First-principles data

| crystal | system | functional | remark | energy change on moving the solute from a substitutional site in bulk Cu to the segregation site [eV] |
|---|---|---|---|---|
| fcc Cu Σ9 (114)[1-10] symmetrical tilt grain boundary with Si impurity | solute swapped for a Cu atom 0.6 Å from the plane of the boundary, one per 1.08 nm² of boundary area | DFT (r2SCAN) | this method missed its lab check | -0.11 |